DFT results

compound, space group, case, functional, remark, result
borophosphosilicate glass with three B and two P to 14 Si (modelled as Si28B6P4O75), -, "reaction P-O + H2 → P-H + H-O of one molecule with one P-O bond, at one 1.56 Å bond picked as typical, with the attacked P bonded to 4 O, and the leaving O to 1 P and 1 Si at an angle of 147° to the bond", PBE0-D3(BJ) on r2SCAN+rVV10 geometries, the glass is a bond-switching model; the highest of 2 saddles; the H passes by way of another atom; a higher saddle may lie on the way, calculated zone-center band gap of the transition-state supercell 6.57 eV
elemental silicon, Fd-3m, "ordered Ti-for-Si substitution (1 per 16 Si sites), neutral Si15Ti cell of symmetry F-43m, in shear on (111) along [11-2], other stresses relaxed", r2SCAN, the structure may change to another form before the highest stress, normal strain εn across the shear plane at γ = 21% -0.2 %; normal strain εn across the shear plane at γ = 21.4% -0.4 %; normal strain εn across the shear plane at γ = 21.8% -0.6 %; normal strain εn across the shear plane at γ = 22.5% -0.5 %; normal strain εn across the shear plane at γ = 23.5% -0.7 %; normal strain εn across the shear plane at γ = 24.5% -0.9 %
amorphous In-Ga-Zn oxide (In:Ga:Zn = 2:1:2), -, "O atom (bonded to 2 In and 1 Zn; 3.75 Å from the defect) at an O vacancy holding two H (charge +2; as one H on metal and a hydroxyl; the missing O was bonded to 2 In, 1 Ga and 1 Zn; nearest metals Zn at 1.9 Å, In at 2.2 Å, Ga at 2.4 Å, In at 2.6 Å and Zn at 3.2 Å)", LAK on r2SCAN geometries, such values missed their lab check; a learned potential made the glass, electric quadrupole coupling constant C_Q of the O-17 nucleus 4.65 MHz
titanium mononitride, Fm-3m, "[010] step on the (100) surface, unreconstructed, one layer high", RPBE on rescaled PBEsol geometries, the same calculation in r2SCAN+rVV10 missed its lab check, isolated-step energy per unit length (extrapolated from terrace widths of 4.2 to 12.6 Å) 179.5 meV/Å
reaction between adsorbed Al(N(CH3)2)2 and adsorbed CuI that yields adsorbed Al(N(CH3)2)2I and an adsorbed Cu atom on the Al-terminated (001) surface of θ-CuAl2, -, -, r2SCAN+rVV10//rev-vdW-DF2, the same calculation in rev-vdW-DF2 missed its lab check, Ea relative to separately adsorbed reactants 0.52 eV
cobalt monosilicide, P213, off-center Cl_Co, PBEsol + defect scattering theory, "not checked against measurements; only the initial slope, as a whole at.% may add far less; may not be converged with the cell's size", residual resistivity per atomic percent in the dilute limit 1990 μΩ cm per at.%
"dissociative electron ionisation of an isolated OsBr molecule into Os⁺, neutral Br and 2 outgoing electrons", -, -, PBE0-D3(BJ)//ωB97X-D3(BJ), "not checked against measurements; includes a large, rough spin-orbit shift", reaction threshold energy from thermochemistry at 0 K 11.37 eV
gas-phase dissociative ionization e⁻ + Hnacnac → CH3NHC(CH2)CHC(CH3)NCH3 + H⁺ + 2 e⁻, -, "parent molecule: N,N'-dimethyl-2,4-pentanediimine (enamine)", ωB97M-V//ωB97X-D3(BJ), -, reaction threshold energy from thermochemistry at 0 K 17.18 eV
gas-phase dissociative electron attachment e⁻ + C2F5CH=CH2 → CH2CHCF2CF2⁻ (as loosely held pieces) + F, -, "parent molecule: 3,3,4,4,4-pentafluoro-1-butene", r2SCAN-D4//ωB97X-D3(BJ), not checked against measurements, reaction threshold energy from thermochemistry at 0 K 3.49 eV
amorphous Ga-Zn-O with Ga:Zn = 2:1, -, "O atom (bonded to 2 Ga and 1 Zn; 3.38 Å from the defect) at an O vacancy (charge 0; the missing O was bonded to 3 Ga; nearest metals Ga at 1.6 Å, Ga at 1.7 Å, Ga at 2.4 Å, Ga at 2.8 Å and Zn at 3.1 Å)", HSE06 on r2SCAN geometries, such values missed their lab check; a learned potential made the glass; includes a lasting rearrangement of the glass, electric quadrupole coupling constant C_Q of the O-17 nucleus 5.05 MHz
amorphous InGaZnO4 (cooled at 3 K/ps), -, "In atom (neighbours O at 2.05, 2.10, 2.12, 2.15 and 2.25 Å; nearest metal Ga at 3.02 Å; 2.12 Å from the defect) at an O vacancy (charge +2; the missing O was bonded to 1 In, 1 Ga and 2 Zn; nearest metals Ga at 1.9 Å, In at 2.1 Å, Zn at 2.5 Å, Zn at 2.5 Å and In at 3.7 Å)", LAK ΔSCF on r2SCAN geometries, "not checked against measurements; a learned potential made the glass; without the cell's charged background, about 0.2 eV higher per unit of positive charge", In 3d core-level shift (CLS) from the mean In binding energy in the pristine film 0.25 eV
the aqueous cleavage of the Si-N bond of Si(OSiH3)(NH2)2-NHSiH3 (a cluster model of silicon oxynitride) by H3PO4, -, "3 further explicit waters, etchant at 1 mol/L, associative path", LC-ωPBE-D3(BJ)/SMD//B3LYP-D4, "this method missed its lab check; the change with temperature is unreliable; probably overstates the barrier, as another protonated group would leave first; ωB97M-V's Si-N barriers are far below those from measured etch rates", log10(k_Eyring/s⁻¹) per bond at 80 °C with 1 mol/L etchant 7.1; log10(k_Eyring/s⁻¹) per bond at 160 °C with 1 mol/L etchant 8.1
cubic cadmium(II) sulfide, F-43m, interstitial phosphorus atom (P_i), r2SCAN with HSE06 band edges, a lower state may be missing; a further charge may be stable, maximum stable charge state 3 e; lowest stable net charge -1 e
"gas-phase electron–CHClBrI collision process yielding the CHClI⁺ fragment ion, a neutral Br atom and 2 free electrons", -, -, ωB97M-V//ωB97X-D3(BJ), -, reaction threshold energy from thermochemistry at 0 K 10.43 eV
cubic BAs, F-43m, "Cu on B's site, charge -2", PBEsol (partly with r2SCAN force constants) + T-matrix, not checked against measurements, resonance frequency for phonon scattering 3.2 THz
"Ru(0001), with a quarter layer of O in hcp hollows (2×2)", -, "C atom (in C4F5; bonded to 2 F and C, and to Ru of the surface) of reacted hexafluorobutadiene (split into F (on Ru) and C4F5 (on O and Ru)), coverage 0.99 per nm²", r2SCAN ΔSCF on r2SCAN+rVV10 geometries, not checked against measurements; other products may be lower, C 1s binding energy shift with respect to C bound to 2 F and another C in gaseous C4F6 (adsorbate-free surface's work function added) -3.78 eV; initial-state component of the C 1s binding-energy shift with respect to C bonded to 2 F and another C in the free C4F6 molecule (vacuum-referenced by adding the adsorbate-free surface's work function) -0.80 eV; final-state relaxation component of the C 1s chemical shift referenced to C bonded to 2 F and C in the free C4F6 molecule after adding the work function of the surface without the adsorbate -2.98 eV